Computed values

Within harmonic transition-state theory on RPBE//rev-vdW-DF2, the reaction CHCHCHCHCCHC* + O* → CCHCHCHCCHC* + OH* on the Rh(111) surface is found to have a base-10 logarithm of the per-site forward rate constant in s⁻¹ at 200 °C and unit coverages of -1.1, a base-10 logarithm of the per-site forward rate constant in s⁻¹ at 300 °C and unit coverages of 1.5, a base-10 logarithm of the per-site forward rate constant in s⁻¹ at 400 °C and unit coverages of 3.3 and a log10 of the reverse rate coefficient in s⁻¹ per surface site at 300 °C, for unit coverages of the reacting species of 2.5. the reaction NiCp2* + O* → Ni(cyclo[CCHCHCHCH])(Cp)* + OH* on Ni(111) was studied in harmonic transition-state theory on rev-vdW-DF2 (remark: this method missed its lab check on barriers), where its base-10 logarithm of the per-site forward rate constant in s⁻¹ at 200 °C and unit coverages equals 2.5, its base-10 logarithm of the per-site forward rate constant in s⁻¹ at 300 °C and unit coverages equals 4.2, its base-10 logarithm of the per-site forward rate constant in s⁻¹ at 400 °C and unit coverages equals 5.5 and its log10 of the reverse rate coefficient in s⁻¹ per surface site at 300 °C, for unit coverages of the reacting species equals -9.4. Within harmonic transition-state theory on rev-vdW-DF2, the reaction Ir(CH2CHCH2)3* + O* → Ir(CH2CHCH2)2* + CH2CH(CH2)O* on Ir(211) (remark: this method missed its lab check on barriers; the path may rise further; a much lower path may exist; only an estimate, as no saddle converged; further bonds break past the saddle) is found to have a base-10 logarithm of the per-site forward rate constant in s⁻¹ at 200 °C and unit coverages of -44.7, a base-10 logarithm of the per-site forward rate constant in s⁻¹ at 300 °C and unit coverages of -34.2, a base-10 logarithm of the per-site forward rate constant in s⁻¹ at 400 °C and unit coverages of -26.8 and a log10 of the reverse rate coefficient in s⁻¹ per surface site at 300 °C, for unit coverages of the reacting species of -33.9. Within harmonic transition-state theory on optB88-vdW//rev-vdW-DF2, the reaction AlH2(Cp)* → AlH2* + (Cp)* on Al/Ir-terminated IrAl(110) (remark: the same calculation in rev-vdW-DF2 missed its lab check on barriers; a bond is so stretched that an adsorbate may be little more than its pieces; the barrier may be far too high, as the path may not begin at the reactant's lowest pose) is found to have a decadic logarithm of the forward rate coefficient in s⁻¹ at 200 °C of -3.1, a decadic logarithm of the forward rate coefficient in s⁻¹ at 300 °C of -0.4, a decadic logarithm of the forward rate coefficient in s⁻¹ at 400 °C of 1.6 and a log10 of the reverse rate coefficient in s⁻¹ per surface site at 300 °C, for unit coverages of the reacting species of -0.2. bond scission in (CH3)2NNH2* to give N(CH3)2* and NH2* on the N-terminated ε-TaN(10-11) slab was studied in harmonic transition-state theory on optB88-vdW//rev-vdW-DF2 (remark: the same calculation in rev-vdW-DF2 missed its lab check on barriers), where its decadic logarithm of the forward rate coefficient in s⁻¹ at 200 °C equals 11.1, its decadic logarithm of the forward rate coefficient in s⁻¹ at 300 °C equals 11.5, its decadic logarithm of the forward rate coefficient in s⁻¹ at 400 °C equals 11.8, its log10 of the reverse rate coefficient in s⁻¹ per surface site at 300 °C, for unit coverages of the reacting species equals -19.2 and its log10 of the probability of reaction per surface impingement from the gas at 300 °C equals 0.0. Within harmonic transition-state theory on RPBE//rev-vdW-DF2, the splitting of surface-bound Si3H8 into adsorbed SiH3SiH2SiH2 and one hydrogen adatom on the silicon-terminated (112) face of tetragonal MoSi2 precovered with 12.1 oxygen atoms per square nanometer (surface cell area 1.24 nm²) (remark: the surface itself rearranges; the layer has a lower arrangement that the search missed; may include a further rebuilding of the surface; the saddle is mainly another motion than the bond's breaking; the reactant is unbound in this method, so this means little) is found to have a decadic logarithm of the forward rate coefficient in s⁻¹ at 200 °C of 2.4, a decadic logarithm of the forward rate coefficient in s⁻¹ at 300 °C of 4.0 and a decadic logarithm of the forward rate coefficient in s⁻¹ at 400 °C of 5.2. CHCHC* → CCHC* + H* on Si-terminated TiSi(210) (b < c < a) was studied in harmonic transition-state theory on rev-vdW-DF2 (remark: this method missed its lab check on barriers), where its decadic logarithm of the forward rate coefficient in s⁻¹ at 200 °C equals 2.7, its decadic logarithm of the forward rate coefficient in s⁻¹ at 300 °C equals 4.6, its decadic logarithm of the forward rate coefficient in s⁻¹ at 400 °C equals 5.9 and its log10 of the reverse rate coefficient in s⁻¹ per surface site at 300 °C, for unit coverages of the reacting species equals 7.7. the reaction Co(iPr-amd)* → Co* + iPr-amd* on Si-terminated CoSi2(111) (iPr-amd: N,N'-diisopropylacetamidinate) was studied in harmonic transition-state theory on rev-vdW-DF2 (remark: this method missed its lab check on barriers; the saddle has no imaginary mode on a rigid slab), where its decadic logarithm of the forward rate coefficient in s⁻¹ at 200 °C equals 0.8, its decadic logarithm of the forward rate coefficient in s⁻¹ at 300 °C equals 2.8, its decadic logarithm of the forward rate coefficient in s⁻¹ at 400 °C equals 4.2 and its log10 of the reverse rate coefficient in s⁻¹ per surface site at 300 °C, for unit coverages of the reacting species equals 6.5. Within harmonic transition-state theory on optB88-vdW//rev-vdW-DF2, cyclo[CH(CH2CH3)CH2CH2CH2CH2CH2]* → cyclo[C(CH2CH3)CH2CH2CH2CH2CH2]* + H* on Ru(10-15) (remark: the same calculation in rev-vdW-DF2 missed its lab check on barriers) is found to have a decadic logarithm of the forward rate coefficient in s⁻¹ at 200 °C of 6.6, a decadic logarithm of the forward rate coefficient in s⁻¹ at 300 °C of 7.6, a decadic logarithm of the forward rate coefficient in s⁻¹ at 400 °C of 8.3, a log10 of the reverse rate coefficient in s⁻¹ per surface site at 300 °C, for unit coverages of the reacting species of 5.2 and a log10 of the probability of reaction per surface impingement from the gas at 300 °C of 0.0. the surface reaction CHNH_ads → CH_ads + NH_ads on Mo3Si(110), Si termination was studied in harmonic transition-state theory on optB88-vdW//rev-vdW-DF2 (remark: the same calculation in rev-vdW-DF2 missed its lab check on barriers), where its decadic logarithm of the forward rate coefficient in s⁻¹ at 200 °C equals 4.0, its decadic logarithm of the forward rate coefficient in s⁻¹ at 300 °C equals 5.6, its decadic logarithm of the forward rate coefficient in s⁻¹ at 400 °C equals 6.8 and its log10 of the reverse rate coefficient in s⁻¹ per surface site at 300 °C, for unit coverages of the reacting species equals 1.6. Within harmonic transition-state theory on r2SCAN+rVV10//rev-vdW-DF2, cyclo[CH(O)CHCHCHCHCH]* → cyclo[CCH(O)CHCHCHCH]* + H* on Mo(111) (remark: the same calculation in rev-vdW-DF2 missed its lab check on barriers) is found to have a decadic logarithm of the forward rate coefficient in s⁻¹ at 200 °C of 6.7, a decadic logarithm of the forward rate coefficient in s⁻¹ at 300 °C of 7.9, a decadic logarithm of the forward rate coefficient in s⁻¹ at 400 °C of 8.7 and a log10 of the reverse rate coefficient in s⁻¹ per surface site at 300 °C, for unit coverages of the reacting species of 4.0. CHCHO(ads) → C2H2(ads) + O(ads) on the W(110) surface was studied in harmonic transition-state theory on RPBE//rev-vdW-DF2, where its decadic logarithm of the forward rate coefficient in s⁻¹ at 200 °C equals 10.7, its decadic logarithm of the forward rate coefficient in s⁻¹ at 300 °C equals 11.1, its decadic logarithm of the forward rate coefficient in s⁻¹ at 400 °C equals 11.4 and its log10 of the reverse rate coefficient in s⁻¹ per surface site at 300 °C, for unit coverages of the reacting species equals -11.8. the reaction CHCHCHCHCHO* → CHCHCCHCHO* + H* on Cu(111) was studied in harmonic transition-state theory on rev-vdW-DF2 (remark: this method missed its lab check on barriers), where its decadic logarithm of the forward rate coefficient in s⁻¹ at 200 °C equals 2.9, its decadic logarithm of the forward rate coefficient in s⁻¹ at 300 °C equals 4.8, its decadic logarithm of the forward rate coefficient in s⁻¹ at 400 °C equals 6.1 and its log10 of the reverse rate coefficient in s⁻¹ per surface site at 300 °C, for unit coverages of the reacting species equals 7.8. Within harmonic transition-state theory on RPBE//rev-vdW-DF2, the reaction CCCCC* → CCCC* + C* on Al/Sc-terminated Al3Sc(111) is found to have a decadic logarithm of the forward rate coefficient in s⁻¹ at 200 °C of -3.9, a decadic logarithm of the forward rate coefficient in s⁻¹ at 300 °C of -0.9 and a decadic logarithm of the forward rate coefficient in s⁻¹ at 400 °C of 1.2. loss of one F atom from adsorbed SiClF3 to the surface, forming SiClF2* and F*, on Si-terminated NiSi2(111) was studied in harmonic transition-state theory on optB88-vdW//rev-vdW-DF2 (remark: the same calculation in rev-vdW-DF2 missed its lab check on barriers), where its decadic logarithm of the forward rate coefficient in s⁻¹ at 200 °C equals 2.3, its decadic logarithm of the forward rate coefficient in s⁻¹ at 300 °C equals 3.9, its decadic logarithm of the forward rate coefficient in s⁻¹ at 400 °C equals 5.1, its log10 of the reverse rate coefficient in s⁻¹ per surface site at 300 °C, for unit coverages of the reacting species equals -1.5 and its log10 of the probability of reaction per surface impingement from the gas at 300 °C equals -9.1. the reaction Ti(CH3)2(Cp)* → Ti(CH3)(Cp)* + CH3* on Si-terminated C49-TiSi2(021) (axes a < c < b) was studied in harmonic transition-state theory on RPBE//rev-vdW-DF2, where its decadic logarithm of the forward rate coefficient in s⁻¹ at 200 °C equals 6.6, its decadic logarithm of the forward rate coefficient in s⁻¹ at 300 °C equals 7.6, its decadic logarithm of the forward rate coefficient in s⁻¹ at 400 °C equals 8.3 and its log10 of the reverse rate coefficient in s⁻¹ per surface site at 300 °C, for unit coverages of the reacting species equals -1.3. the reaction SiN(C(CH3)(NCH(CH3)2))(CH(CH3)2)* → iPr-amd* + Si* on Ni-terminated δ-Ni2Si(100) (axes b < a < c) (iPr-amd: N,N'-diisopropylacetamidinate) was studied in harmonic transition-state theory on r2SCAN+rVV10//rev-vdW-DF2 (remark: the same calculation in rev-vdW-DF2 missed its lab check on barriers; the surface itself rearranges), where its decadic logarithm of the forward rate coefficient in s⁻¹ at 200 °C equals 2.3, its decadic logarithm of the forward rate coefficient in s⁻¹ at 300 °C equals 4.1, its decadic logarithm of the forward rate coefficient in s⁻¹ at 400 °C equals 5.3 and its log10 of the reverse rate coefficient in s⁻¹ per surface site at 300 °C, for unit coverages of the reacting species equals 6.3. SiH3N(CH3)2(ads) → SiH2N(CH3)2(ads) + H(ads) on Si-terminated tetragonal WSi2(112) was studied in harmonic transition-state theory on r2SCAN+rVV10//rev-vdW-DF2 (remark: the same calculation in rev-vdW-DF2 missed its lab check on barriers; the saddle has no imaginary mode on a rigid slab), where its decadic logarithm of the forward rate coefficient in s⁻¹ at 200 °C equals 8.4, its decadic logarithm of the forward rate coefficient in s⁻¹ at 300 °C equals 9.0, its decadic logarithm of the forward rate coefficient in s⁻¹ at 400 °C equals 9.4, its log10 of the reverse rate coefficient in s⁻¹ per surface site at 300 °C, for unit coverages of the reacting species equals -1.2 and its log10 of the probability of reaction per surface impingement from the gas at 300 °C equals 0.0. Within harmonic transition-state theory on RPBE//rev-vdW-DF2, the transfer of one hydrogen atom from adsorbed Mo(C6H6)(NH3) to the Mo/N-terminated β-Mo2N(001) surface to leave adsorbed Mo(C6H6)(NH2) (remark: close to its periodic image, so may depend on the cell's size) is found to have a decadic logarithm of the forward rate coefficient in s⁻¹ at 200 °C of 2.4, a decadic logarithm of the forward rate coefficient in s⁻¹ at 300 °C of 4.1 and a decadic logarithm of the forward rate coefficient in s⁻¹ at 400 °C of 5.3. PF2(ads) → PF(ads) + F(ads) on CoSi(100) with mixed Co/Si termination was studied in harmonic transition-state theory on optB88-vdW//rev-vdW-DF2 (remark: the same calculation in rev-vdW-DF2 missed its lab check on barriers), where its decadic logarithm of the forward rate coefficient in s⁻¹ at 200 °C equals 10.0, its decadic logarithm of the forward rate coefficient in s⁻¹ at 300 °C equals 10.6, its decadic logarithm of the forward rate coefficient in s⁻¹ at 400 °C equals 11.0 and its log10 of the reverse rate coefficient in s⁻¹ per surface site at 300 °C, for unit coverages of the reacting species equals 5.9. loss of one H atom from adsorbed CH3CHCH2 to the surface, forming CH3CHCH* and H*, on Al-terminated Al3Ti(110) was studied in harmonic transition-state theory on optB88-vdW//rev-vdW-DF2 (remark: the same calculation in rev-vdW-DF2 missed its lab check on barriers), where its decadic logarithm of the forward rate coefficient in s⁻¹ at 200 °C equals 5.3, its decadic logarithm of the forward rate coefficient in s⁻¹ at 300 °C equals 6.7, its decadic logarithm of the forward rate coefficient in s⁻¹ at 400 °C equals 7.7, its log10 of the reverse rate coefficient in s⁻¹ per surface site at 300 °C, for unit coverages of the reacting species equals 6.3 and its log10 of the probability of reaction per surface impingement from the gas at 300 °C equals -7.1. Within harmonic transition-state theory on optB88-vdW//rev-vdW-DF2, Ru(OH)* + H* → Ru* + H2O* on RuAl (100), Al-terminated surface (remark: the same calculation in rev-vdW-DF2 missed its lab check on barriers; a lower path, on which other bonds change too, may exist) is found to have a base-10 logarithm of the per-site forward rate constant in s⁻¹ at 200 °C and unit coverages of -1.8, a base-10 logarithm of the per-site forward rate constant in s⁻¹ at 300 °C and unit coverages of 0.6, a base-10 logarithm of the per-site forward rate constant in s⁻¹ at 400 °C and unit coverages of 2.3 and a log10 of the reverse rate coefficient in s⁻¹ per surface site at 300 °C, for unit coverages of the reacting species of 7.5. Ir(CH2CHCH2)2* ⟶ Ir(CH2CHCH2)(CH2CHCH)* + H* at the Si-terminated (011) facet of IrSi (lattice constants b < a < c) was studied in harmonic transition-state theory on optB88-vdW//rev-vdW-DF2 (remark: the same calculation in rev-vdW-DF2 missed its lab check on barriers), where its decadic logarithm of the forward rate coefficient in s⁻¹ at 200 °C equals 5.4, its decadic logarithm of the forward rate coefficient in s⁻¹ at 300 °C equals 7.0, its decadic logarithm of the forward rate coefficient in s⁻¹ at 400 °C equals 8.1 and its log10 of the reverse rate coefficient in s⁻¹ per surface site at 300 °C, for unit coverages of the reacting species equals 6.7. CH2CH(ads) → CH2C(ads) + H(ads) on the Co(0001) surface was studied in harmonic transition-state theory on RPBE//rev-vdW-DF2, where its decadic logarithm of the forward rate coefficient in s⁻¹ at 200 °C equals 10.9, its decadic logarithm of the forward rate coefficient in s⁻¹ at 300 °C equals 11.4, its decadic logarithm of the forward rate coefficient in s⁻¹ at 400 °C equals 11.7 and its log10 of the reverse rate coefficient in s⁻¹ per surface site at 300 °C, for unit coverages of the reacting species equals 8.4.